First-principles data

According to DFT-r2SCAN, an In atom (bonded to 5 O; 3.45 Å from the defect) at an O vacancy with one H 2.1 Å away (charge -1; as H on metal; the missing O was bonded to 1 Ga and 2 Zn; the metals nearest to the vacant site are Zn at 1.4 Å, Ga at 1.6 Å, Zn at 2.8 Å, Zn at 3.4 Å and Zn at 3.6 Å) in InGaZnO4 with an amorphous structure (remark: not checked against measurements; a learned potential made the glass; metals trap two of the electrons, and in HSE06 such forms are almost never as stable as charge +1; without the cell's charged background, about 0.2 eV higher per unit of positive charge; with the core hole its sign may differ) has an In 1s BE shift (initial state only) vs. mean In BE of the defect-free film of -0.01 eV and an initial-state In 1s core-level shift (CLS) from the same atom's binding energy in the pristine structure of 0.05 eV. According to DFT-r2SCAN, C on O's site next to La on Zr's site in monoclinic ZrO2 in P21/c (charge -1, at a 4-fold site of O, C1 symmetry, local vibrational mode: the only one, an asymmetric Zr-C-Zr stretch) (remark: its lab check passed, but had no case like this) has a harmonic wavenumber of 865 cm-1 and a harmonic frequency with ¹³C substituted for ¹²C at the defect C atom of 838 cm-1.